CaZnSbH (R3m), (11-20) surface, 6.4 Å film by r²SCAN → calculated Eg (direct) 1.428 eV
ordered Ga0.5Al0.5Bi (I-42d), (110) face, 4.5 Å film by HSE → calculated Eg (direct) 1.683 eV
NaLi2AgI4 (I-42m), (100) face, 9.9 Å film by DFT-LDA → calculated Eg (direct) 2.489 eV
Cs2PdHgCl6 (I4/mmm) by HSE03 → calculated Eg (direct) 2.767 eV
Ga4Se3Te3 (Cm), (010) surface, 4.0 Å film by HSE → calculated Eg (direct) 2.369 eV
HfSnS4 (Pmc2_1), nanosheet, 3 layers by HSE06+D3 → calculated Eg (direct) 1.940 eV
LaCN2F, (110) film, about 13 Å thick (on the ordered crystal's own axes) by HSEsol → calculated Eg (direct) 4.372 eV
ordered Hg0.6Zn0.4Te (R3m), (11-20) face, 6.7 Å film by HSE → calculated Eg (direct) 1.744 eV
TaAsO5, (100) film, about 10 Å thick (on the ordered crystal's own axes) by DFT-LDA → calculated Eg (direct) 2.389 eV
TlCdSbBr6 (P312) by r²SCAN → calculated Eg (direct) 3.004 eV
La2OSe2 (Cmc21), (110) surface, 12.0 Å film by HISS → calculated Eg (direct) 2.806 eV
Ga2AlBAs4 (Cm), (010) face, 9.6 Å film by optPBE-vdW → calculated Eg (direct) 0.878 eV
Ca2AlTaO6 (P21/c), (010) surface, 5.4 Å film by r²SCAN → calculated Eg (direct) 3.894 eV
K3BAs2 (C2/c) by GGA-PBEsol → calculated Eg (direct) 1.759 eV
HgZn4STe4 (Imm2), (100) surface, 6.4 Å film by HSE → calculated Eg (direct) 2.402 eV
ordered Hg0.75Zn0.25S (Cm), (010) face, 6.1 Å film by HSE → calculated Eg (direct) 2.034 eV